* holmium ruthenium silicide Ho$_{3}$Ru$_{4}$Si$_{12}$ [Cmce]: DFT-r2SCAN volume 15.8 Å^3/atom
* lanthanum yttrium sulfide LaYS$_{3}$ [P2$_{1}$/m]: DFT-HSE06 computed smallest direct gap 1.70 eV, computed band gap with SOC 1.69 eV
* KGaCl4 [Pnma]: r²SCAN+rVV10 potassium electric field gradient (V$_{zz}$) -1.31 ×10²¹ V/m², asymmetry parameter of the electric field gradient at K 0.23, K quadrupolar coupling constant C$_{Q}$ (absolute value) 1.91 MHz, K NQR frequency ν$_{NQR}$ (highest line) 0.964 MHz, gallium electric field gradient (V$_{zz}$) -0.69 ×10²¹ V/m², asymmetry parameter of the electric field gradient at Ga 0.02
* Mg-In-Ga compound Mg$_{2}$InGa$_{6}$ [Immm]: DFT-r2SCAN Ga–Ga nearest-neighbor distance 2.52 Å, first-neighbor distance r(Mg–Ga) 2.70 Å, first-neighbor distance r(In–Ga) 3.01 Å
* DyTiO3Cl [C2/m]: DFT-r2SCAN Cl 3p electron count per atom (filled states) 5.5, occupied Cl 3p band center relative to the valence band maximum -1.61 eV
* CmCuZnP$_{2}$ [P3m1]: DFT-r2SCAN first-neighbor distance r(Cu–P) 2.39 Å, first-neighbor distance r(Zn–P) 2.40 Å, closest curium–phosphorus separation 2.82 Å
* CaLaCuTeSe$_{2}$ [Cmcm]: r²SCAN+rVV10 hole effective mass along the a axis 0.27 m_0, hole eff. mass (c direction) 1.8 m_0, b-axis hole effective mass 11 m_0
* C$_{12}$H$_{8}$O$_{4}$Pb [C2/c]: r²SCAN + spin-orbit coupling spin-orbit-induced spin splitting in the valence band 0.00 meV, coefficient α of the SOC-induced valence-band spin splitting 0.00 eV Å, conduction-band spin splitting 0.00 meV, conduction-band spin-splitting coefficient α 0.00 eV Å
* BiInSbO6 [P42nm]: DFT-r2SCAN In 5p electron count per atom (filled states) 0.7, E$_{F}$-referenced center of mass of the occupied In 5p partial DOS -4.56 eV, Sb 5s electron count per atom (filled states) 0.7, E$_{F}$-referenced center of mass of the occupied Sb 5s partial DOS -9.16 eV, Sb 5p electron count per atom (filled states) 1.1, E$_{F}$-referenced center of mass of the occupied Sb 5p partial DOS -5.69 eV
* rubidium scandium fluoride Rb$_{2}$ScF$_{5}$ [C2/m]: DFT-r2SCAN electron band mass 6.20 m_0
* rubidium actinium neptunium selenide Rb$_{2}$AcNpSe$_{4}$ [P2/m]: r²SCAN+rVV10 Np 5f electron count per atom (filled states) 4.2, occupied Np 5f band center relative to the valence band maximum -0.70 eV, Se 4p electron count per atom (filled states) 4.8, occupied Se 4p band center relative to the valence band maximum -2.60 eV
* Ta4Nb3Co6 [R-3m]: DFT-r2SCAN mean atomic spin moment of cobalt including its induced spin density 0.82 μ_B